tetragonal In5Ti2 (space group P4/mbm), (100) surface plane, 5.0 Å thick
functional: r2SCAN
mean distance to the nearest neighbour: 2.864 Å
distance between the film's outermost nuclei: 4.496 Å
shortest distance between two atoms: 2.859 Å

BaInSr, film with its surfaces parallel to the (110) planes, ≈14 Å thick, Ba → Ca substitution at the outermost Ba sites
functional: PBEsol
mean distance to the nearest neighbour: 3.371 Å
height between the outermost atoms: 11.38 Å
distance from a replaced site to the nearest atom of the rest of the film: 3.245 Å

orthorhombic Hf2NiZr (space group Pnma), (100) surface plane, 8.8 Å thick
functional: r2SCAN
mean distance to the nearest neighbour: 2.516 Å
distance between the film's outermost nuclei: 8.194 Å
shortest distance between two atoms: 2.430 Å

cubic CoNiZn2 (space group Fm-3m), (110) surface plane, 4.0 Å thick
functional: PBEsol
mean distance to the nearest neighbour: 2.440 Å
distance between the film's outermost nuclei: 2.605 Å
shortest distance between two atoms: 2.439 Å